Q: What does r2SCAN give for an unsupported nanowire of diameter 0.6 nm with its axis along [010], made of NiSi (#62) (8-atom Ni₄Si₄ repeat unit)?
A: The mean change in bond length on relaxing from the ideal cut is -3.4 % and the largest distance between nuclei across the wire is 5.1 Å.

Q: What does PBE0-D3(BJ)//ωB97X-D3(BJ) give for the gas-phase dissociation SeH(tBu) → SeH + tBu (remark: not checked against measurements)?
A: The bond dissociation energy at 0 K is 2.42 eV.

Task: estimate the ωB97M-V//ωB97X-D3(BJ) result for gaseous WI (name: tungsten monoiodide) (remark: a ground state's spin is unsure).
Answer: W 6s share of the extra electron's orbital in the relaxed anion 78 %, I 5p share of the extra electron's orbital in the relaxed anion 6 %, share of the extra electron's orbital in the relaxed anion that lies outside the free atoms' occupied shells 12 % and root-mean-square radius of the extra electron's orbital in the relaxed anion 2.4 Å

Task: estimate the HSE06 on r²SCAN geometries result for a Ga atom (bonded to 4 O at 1.81 to 1.89 Å) (the lower in coupling of 2 such) in amorphous 2:2:1 indium-gallium-zinc oxide (no defects, quench #6) (remark: such values missed their lab check; a learned potential made the glass).
Answer: quadrupole coupling C_Q of ⁷¹Ga 16.6 MHz

Task: estimate the r2SCAN result for a Ga atom (bonded to 5 O; 3.33 Å from the defect) at an O vacancy holding one H (charge +1; as H on metal; the missing O was bonded to 2 In, 1 Ga and 1 Zn; nearest metals Ga at 1.6 Å, Zn at 2.0 Å, In at 2.2 Å, In at 2.6 Å and Zn at 3.3 Å) in a-InGaZnO₄ model prepared by cooling at 3 K/ps (remark: such values missed their lab check; a learned potential made the glass).
Answer: quadrupole coupling C_Q of ⁷¹Ga 12.3 MHz and field-gradient asymmetry η 0.60

Task: estimate the transition-state theory on optB88-vdW//r²SCAN+rVV10 result for tricarbonyl(trimethylenemethane)ruthenium adsorbed on a full inhibitor layer of acetylacetone (enol) (bound by Hacac → C5H7O2* + ½ H2; 2.7 per nm²), less one molecule per cell, on pristine Co(0001) (1.47 nm² supercell) (remark: not checked against measurements; the inhibitors move aside, over an unknown barrier; with estimated vibrations).
Answer: Arrhenius activation energy of molecular desorption (250 °C) 2.42 eV, log10 of the rate constant of molecular desorption in s⁻¹ (150 °C) -10.7, log10 of the rate constant of molecular desorption in s⁻¹ (250 °C) -5.2 and log10 of the rate constant of molecular desorption in s⁻¹ (350 °C) -1.4

Task: estimate the r²SCAN+rVV10 result for wurtzite AlN co-doped with Ca (33.3% of cation sites) and Ta (16.7% of cation sites) (no applied stress, one SQS realization with cell contents Al₂₄Ca₁₆Ta₈N₄₈).
Answer: static permittivity perpendicular to c (at fixed strain) 11.97 and static permittivity along c (at fixed strain) 13.16

Q: What does r²SCAN+rVV10//rev-vdW-DF2 give for SiBrI₃ adsorbate on Mo₃Si(110), Si-terminated (remark: the same calculation in rev-vdW-DF2 missed its lab check on binding energies)?
A: The harmonic free energy of adsorption at 10 Pa (200 °C) is -1.01 eV, the harmonic free energy of adsorption at 10 Pa (300 °C) is -0.73 eV and the harmonic free energy of adsorption at 10 Pa (400 °C) is -0.46 eV.

Q: What does PBE0-D3(BJ)/SMD//B3LYP-D4 give for the aqueous cleavage of the Si-O bond of Si(OH)2F-OSi(OH)3 (a cluster model of SiO2) by H2PO4⁻ (3 further explicit waters, etchant at 1 mol/L, associative path) (remark: this method missed its lab check)?
A: The Gibbs energy barrier at 25 °C (largest rise from the reactants or any minimum reached first) is 56.1 kJ/mol and the log10 of the Eyring rate per bond in s⁻¹ (25 °C, 1 mol/L of etchant) is 3.0.

Task: estimate the one-shot HSE06 on r²SCAN+rVV10 orbitals and geometries result for a free-standing (001) film of 6 cation layers cut from β (C2/m) Ga2O3 (indexed on a 12.2 × 3.0 × 5.8 Å cell, 2×1 cell, with 1 H2O taken up on each face per 37 Å² cell) (remark: not checked against measurements).
Answer: energy relative to the bulk β (C2/m) phase and free H2O at 0 K 115.8 meV per cation

Task: estimate the ωB97M(2)//PBE0-D3(BJ) result for the gas-phase reaction GeHBr3 → GeHBr2 + Br.
Answer: bond dissociation enthalpy at 298 K 323.1 kJ/mol

Q: What does PBEsol on r²SCAN+rVV10 geometries give for a freestanding (101)-oriented HfO₂ thin film 8 cation layers thick, cut from the ferroelectric orthorhombic Pca2_1 phase (polar c axis, 3 NH substituting for O per face in a 36 Å² surface cell) (remark: not checked against measurements)?
A: The energy of the crystal that it was cut from relative to the bulk monoclinic (P21/c) phase is 60.0 meV per cation.

Q: What does ωB97M-V without VV10//ωB97X-D3(BJ) give for gaseous Sc(SiH3)3 (name: tris(silyl)scandium) (remark: not checked against measurements)?
A: The mean static electronic polarizability is 22.4 Å³.

Q: What does ωB97X-D3(BJ) give for gaseous AsBr⁺ (doublet, cation of: arsenic monobromide)?
A: The As-Br distance is 2.164 Å.

Task: estimate the rev-vdW-DF2 result for CH₃OH(a) → CH₂OH(a) + H(a) on the Rh(111) surface with a preadsorbed chlorine density of 6.0 atoms/nm² (surface cell area 1.01 nm²) (remark: this method missed its lab check on clean surfaces' barriers).
Answer: activation barrier from the adsorbed reactant 0.82 eV, reverse activation barrier from the separately adsorbed products 0.64 eV and energy of the transition state less that on the clean surface, both relative to the gas 0.04 eV

Q: What does rev-vdW-DF2//r²SCAN+rVV10 give for the reaction H2(g) + CH3* → H* + CH4(g) (exchange with a surface group; the molecule's H atom bonds to the surface group's C atom, and the rest of the molecule stays on the surface) at a surface In atom on H-passivated InN(0001), except at the reaction site (H adatoms at 0.75 per surface atom, one of them on an adjacent In, 1.30 nm² cell) (remark: not checked against measurements)?
A: The adsorption energy before reaction (negative if bound) is -0.13 eV, the reaction energy (from the separated reactants to the separated products) is -0.23 eV, the reaction energy (from the separated reactants to the adsorbed products, before desorption) is -0.49 eV and the desorption energy of the gaseous product is 0.26 eV.

Task: estimate the rev-vdW-DF2 result for CCHCHCHCHC adsorbed on Si-terminated TiSi(210) (axes b < c < a).
Answer: net Bader charge on the adsorbate -2.83 e, work function change on adsorption (one adsorbate per 0.97 nm²) -0.18 eV and highest harmonic wavenumber of the adsorbate 3062 cm-1

Task: estimate the ωB97M-V/C-PCM//B3LYP-D4 with no outer waters result for the aqueous-phase ligand substitution step [WO₂(C₂H₃O₂)(OH)₃]²⁻ + C₂H₄O₂ ⇄ [WO₂(C₂H₃O₂)₂(OH)₂]²⁻ + H₂O (ligand, in any protonation state: acetate) (remark: not checked against measurements, and ωB97M-V/SMD's mean absolute error on binding constants is 8.1 log units).
Answer: log10 of the equilibrium constant at 25 °C 4.5

Task: estimate the r2SCAN result for an O atom (bonded to 3 In and 1 Zn; 3.13 Å from the defect) at an O vacancy holding one H (charge +1; as H on metal; the missing O was bonded to 2 In and 2 Zn; nearest metals Zn at 2.0 Å, In at 2.2 Å, In at 2.2 Å, Zn at 2.5 Å and Zn at 3.5 Å) in amorphous 2:1:1 indium-gallium-zinc oxide (remark: such values missed their lab check; a learned potential made the glass).
Answer: quadrupole coupling C_Q of ¹⁷O 1.41 MHz and field-gradient asymmetry η 0.09

Task: estimate the r²SCAN-D4//ωB97X-D3(BJ) result for the gas-phase dissociative electron attachment e⁻ + RuCp(allyl) → RuCp + allyl⁻ (remark: not checked against measurements).
Answer: thermochemical threshold energy at 0 K 3.52 eV

Q: What does a mean-field microkinetic model on rev-vdW-DF2 (worse than guessing on published processes) give for thermal ALD of TiSi2 on Si-terminated C54-TiSi2(111) from TiCpCl3, then SiH3Cl (doses: 10 Pa for 2 s then 100 Pa for 10 s, with 5 s purges) (remark: this model missed its lab check; the model has no sink for the precursor's carbon, so any that stays limits growth; saturation is unsure, as dense layers rebuild the surface; no growth of TiSi2, with solid SiC favoured; that may be false, as this functional puts deposition too far uphill; not yet steady)?
A: The net Si growth per cycle (400 °C) is 0.00 atoms/nm² and the net Ti growth per cycle (400 °C) is 0.00 atoms/nm².

Q: What does transition-state theory on HSE06-D3(BJ)//r²SCAN+rVV10 with a ωB97M-V cluster correction give for the reaction SiH2Cl2(g) + H* → SiH2Cl* + HCl(g) (exchange with a surface group; the two bonds swap partners) at a surface C atom on hydrogen-terminated 4H-SiC(000-1) surface (0.98 nm² supercell) (remark: not checked against measurements)?
A: The log10 of the rate of crossing the barrier in s⁻¹ (from the gas at 1 Torr, per free site, 1100 °C) is -6.4, the log10 of the rate of crossing the barrier in s⁻¹ (from the gas at 1 Torr, per free site, 1350 °C) is -5.0, the log10 of the rate of crossing the barrier in s⁻¹ (from the gas at 1 Torr, per free site, 1600 °C) is -4.0 and the log10 of the rate constant of crossing the barrier in s⁻¹ (from the adsorbed state, 1100 °C) is 2.4.

Task: estimate the HSE06 on r²SCAN geometries result for a Ga atom (bonded to 5 O; 3.91 Å from the defect) at an O vacancy (charge +2; the missing O was bonded to 1 Ga and 2 Zn; nearest metals Ga at 2.3 Å, Zn at 2.9 Å, Ga at 2.9 Å, Zn at 2.9 Å and Ga at 3.3 Å) in amorphous Ga-Zn oxide (Ga:Zn = 5:1) (remark: such values missed their lab check; a learned potential made the glass).
Answer: quadrupole coupling C_Q of ⁷¹Ga 17.3 MHz

Task: estimate the r²SCAN+rVV10 result for OH adsorbed on bare Cu(111) (coverage 1.14 per nm², intact) (remark: this method missed its lab check).
Answer: adsorption energy (negative if bound) -3.21 eV

Task: estimate the r2SCAN result for ZrO₂ (polar orthorhombic Pca2₁) doped with Sc on 6.25% of the cation sublattice and charge-balanced by vacancies on 1.56% of O sites ((111) film, -1% biaxial strain, one Zr₃₀Sc₂O₆₃ SQS, lowest-barrier unconstrained switching path found, 32 f.u.) (remark: not checked against measurements; its saddle is one of uniform reversal).
Answer: switching barrier 25.3 meV per formula unit

Task: estimate the HSE06 result for substitutional In on the Sn site in freestanding 1T-SnSe₂ monolayer (remark: such sites, shapes and spins missed their lab check).
Answer: net spin moment (charge +2) 1 μB, distance from the In atom to its nearest neighbour, Se (charge +2) 2.55 Å, Bader charge of the In atom (charge +2) 1.13 e, net spin moment (charge +1) 0.0 μB, distance from the In atom to its nearest neighbour, Se (charge +1) 2.68 Å and Bader charge of the In atom (charge +1) 1.24 e

Q: What does transition-state theory on ωB97M-V//r²SCAN+rVV10 give for the reaction Ga(CH3)3(g) + H* → Ga(CH3)2* + CH4(g) (exchange with a surface group; the molecule's C atom bonds to the surface group's H atom, and the rest of the molecule stays on the surface) at a surface N adatom on AlN(0001)-2×2, N adatom structure, H-covered (1.00 nm² surface cell) (remark: not checked against measurements; a higher saddle may lie on the way)?
A: The log10 of the rate of crossing the barrier in s⁻¹ (from the gas at 1 Torr, per free site, 1100 °C) is -1.7, the log10 of the rate of crossing the barrier in s⁻¹ (from the gas at 1 Torr, per free site, 1350 °C) is -1.2, the log10 of the rate of crossing the barrier in s⁻¹ (from the gas at 1 Torr, per free site, 1600 °C) is -0.9, the log10 of the rate constant of crossing the barrier in s⁻¹ (from the adsorbed state, 1100 °C) is 6.8, the log10 of the rate constant of crossing the barrier in s⁻¹ (from the adsorbed state, 1350 °C) is 7.7 and the log10 of the rate constant of crossing the barrier in s⁻¹ (from the adsorbed state, 1600 °C) is 8.4.

Task: estimate the TASK on r²SCAN geometries result for 3C-SiC:Bi (F-43m, 1.56% of Si sites, [Bi] = 7.6×10²⁰ cm⁻³) (neutral dopants arranged periodically, fixed undoped r2SCAN cell, without spin-orbit interaction) (remark: the same calculation in HSE06 missed its lab check).
Answer: Fermi level above the valence band edge 2.428 eV, optical effective mass of the electrons 0.325 m_e and unscreened plasma energy 1.79 eV

Task: estimate the RPBE//r²SCAN+rVV10 result for the reaction Mo(NMe2)4 → C8H23MoN4* + H* (by C-H scission; Mo(NMe2)4 = tetrakis(dimethylamido)molybdenum) on pristine Pt(111) (1.07 nm² supercell) (remark: not checked against measurements; its electronic state is in doubt).
Answer: reaction energy (from the separated reactants to the adsorbed products) 0.03 eV

Q: What does r²SCAN-D4//ωB97X-D3(BJ) give for gaseous BH2(AsH3) (name: (arsine)dihydridoboron) (remark: not checked against measurements; the neutral has a lower form)?
A: The vertical ionization energy is 6.96 eV, the adiabatic ionization energy is 6.80 eV and the adiabatic electron affinity (the anion is rearranged) is 3.29 eV.

Q: What does RPBE on r²SCAN+rVV10 geometries give for one Re atom on free-standing monolayer 1H-WS2 with one S vacancy in the upper face (remark: the same calculation in r2SCAN+rVV10 missed its lab check; a second code binds it more weakly)?
A: The binding energy (at its deepest site, against the free atom, positive if bound) is 3.52 eV and the energy relative to the free atom (at the transition state for passing through) is 0.51 eV.

Task: estimate the r2SCAN result for an O atom (neighbours In at 2.11 Å (which has 5 O), Ga at 2.14 Å (5 O), In at 2.20 Å (6 O), In at 2.36 Å (4 O); 3.3 Å from the defect) at an O vacancy holding one H (charge 0; as H on metal; the missing O was bonded to 1 In and 2 Ga; nearest metals In at 1.8 Å, Ga at 1.9 Å, Ga at 2.4 Å, Zn at 2.8 Å and In at 3.0 Å) in amorphous 2:3:1 indium-gallium-zinc oxide (remark: a learned potential made the glass; this form is never the stable one in HSE06).
Answer: net s spin on the atom (in its PAW sphere) 0.008 electrons and net p spin on the atom (in its PAW sphere) 0.064 electrons